DFT results

* Pb4C2SiGe [Pm], 1 + 1 superlattice: DFT (PBEsol) mean nearest-neighbour (NN) distance of germanium for a coordination number of 4 2.664 Å, mean nearest-neighbour (NN) distance of silicon for a coordination number of 4 2.634 Å
* RbNaLi2Se4 [P-3m1], 2 + 2 superlattice: DFT (PBEsol) formation enthalpy -0.7 eV/atom
* CdMg2P2 [P-4m2]: r2SCAN meta-GGA calculated E_gap 0.3 eV
* CuPt [P4/mmm], (3,3) superlattice: PET-MAD-S 1.6 (machine-learned potential) average volume per atom 13 Å3/atom
* CuAu-ordered GaInP2 [P-4m2]: DFT (PBE) crystallographic density Dx 4.347 g/cm3, mean distance to the closest neighbouring atom 2.449 Å, a 4.041 Å, c-axis lattice parameter 5.765 Å, mean nearest-neighbour (NN) distance of indium for a coordination number of 4 2.553 Å
* CoGe2NiPd2Si2 [Pm], (1,1) superlattice: MACE-MPA-0 (machine-learned potential) K0 146 GPa
* HfZr2MoC4 [Cm]: MACE-MPA-0 (machine-learned potential) largest normal-mode wavenumber at the simulation cell's Brillouin-zone center 587.9 1/cm
* HfN3NbTi [P3m1]: DFT (PBEsol) formation enthalpy -1.7 eV/atom
* CoNiPdPt [Pmmm]: DFT (PBE) near-Fermi-level density of states (DOS, window half-width ≈ 0.4 eV) 1.370 states/eV per atom, degree of spin polarisation around EF -64.03 %, max. atomic spin moment ms 2.018 μB
* Al2AsB2N2P [P-6m2], (3,3) superlattice: PET-OMat-S+D3(BJ) (machine-learned potential) formation enthalpy -0.3 eV/atom
* Br2CsRb [P4/mmm], (1,1) superlattice: DFT (PBEsol) (remark: doubtful) directionally averaged hole effective mass (harmonic mean) 1.121 mₑ
* cadmium fluoride, 2D sheet: DFT-LDA ionization potential 9.2 eV